Simulation summary

1. Al3 As2 B1 N2 (P3m1, trigonal): HSE06 hybrid DFT volume 14.6 Å³/atom